Computed values

triclinic HfSnGeSiO8 (space group P-1) | r2SCAN meta-GGA | formation energy: -2.52 eV/atom
rhombohedral ordered AlP0.6As0.4 (space group R3m) | DFT (PBEsol) | formation energy: -0.51 eV/atom
Bi2OS2, sheet | SevenNet-l3i5 (machine-learned potential) | formation energy: -0.59 eV/atom
orthorhombic Mn2Fe3Ni7 (space group Fmmm) | SevenNet-0 (machine-learned potential) | formation energy: 0.00 eV/atom
monoclinic Al2B3As3P2 (space group Cm) | DFT-LDA (remark: doubtful: it includes the strain energy of another functional's geometry) | formation energy: -0.12 eV/atom
cubic TaW (space group Pm-3m) | DFT (PBE) | formation energy: -0.09 eV/atom
cubic LaY3Al4O12 (space group Im-3m) | DFT (PBE) | formation energy: -3.19 eV/atom
orthorhombic ordered Ta0.25Nb0.75N (space group Imm2) | r2SCAN meta-GGA (remark: doubtful: it includes the strain energy of another functional's geometry) | formation energy: -1.29 eV/atom